DFT results

BiCsF<sub>6</sub>K (No. 156) by AM05 -> maximum phonon frequency at Γ (simulation cell) 446.7 1/cm
TiAl3-type Pd3In (I4/mmm), +2.25% uniaxial strain along [110], other dimensions held by optB88-vdW -> electronic DOS in a window of about ±0.2 eV centered on the Fermi energy 0.412 states/eV per atom, mean carrier speed at the Fermi energy 6.378 10⁵ m/s, elastic strain energy 4.686 meV/atom, σ (uniaxial, tension positive) 4.028 GPa
Na<sub>2</sub>SSe (No. 186) by PET-OMat-S (machine-learned potential) -> heat of formation -0.8 eV per atom
Br<sub>3</sub>Cs<sub>3</sub>IRb (No. 38) by evGW0@r²SCAN -> theoretical bandgap 6.6 eV
YMn2Si2 (I4/mmm), on the lattice of ScMn2Si2 by WC -> theoretical bandgap 0.0 eV
CGe<sub>2</sub>Si<sub>5</sub> (No. 156) by MS1 -> theoretical bandgap 0.0 eV
HgPd<sub>5</sub> (No. 12) by MACE-MPA-0 (machine-learned potential) -> maximum phonon frequency at Γ (simulation cell) 188.7 1/cm
cesium magnesium triiodide (CsMgI<sub>3</sub>) (No. 194) by vdW-DF3-opt1 -> lowest Γ-point phonon frequency excluding acoustic modes (imaginary reported as negative) 20.06 1/cm
C<sub>2</sub>Hf<sub>3</sub>Sn<sub>2</sub>Zr (No. 156) by LDA (VWN) -> electronic DOS in a window of about ±0.2 eV centered on the Fermi energy 0.381 states/eV per atom
BaZn2PtAu (I4mm) by GGA-PBEsol -> basal-plane ρλ 13.46 10⁻¹⁶ Ω m², c-axis resistivity scaling figure of merit (ρ<sub>0λ</sub>) 14.73 10⁻¹⁶ Ω m², isotropic Poisson ratio (VRH) 0.388, polycrystalline longitudinal sound velocity 3.152 km s⁻¹, shear sound speed (polycrystalline) 1.349 km s⁻¹, Θ<sub>D</sub> (elastic) 164.1 K
MgYScNi2 (I-4m2) by AM05 (remark: doubtful: it includes the strain energy of another functional's geometry) -> heat of formation -0.2 eV per atom
Al<sub>2</sub>As<sub>3</sub>Ga (No. 44) by DSH -> theoretical bandgap 2.2 eV
Lu<sub>2</sub>N<sub>3</sub>Zr (No. 164) by BLYP -> mean atomic volume 13 Å³/atom
KSeO2H (P21/m) by HSE -> lowest Γ-point phonon frequency excluding acoustic modes (imaginary reported as negative) 45.63 1/cm
Cd<sub>5</sub>S<sub>3</sub>Te<sub>2</sub> (No. 44) by r²SCAN -> electron band mass 0.11 m₀
GeO<sub>6</sub>Ti<sub>2</sub> (No. 162), with the lattice vectors of Ti<sub>2</sub>SnO<sub>6</sub> by WC -> theoretical bandgap 1.1 eV